DFT results

## Co$_{4}$Pd$_{3}$ (space group I4/mmm, tetragonal), (107) facet
DFT-r2SCAN results
E$_{vac}$ − E$_{F}$: 4.82 eV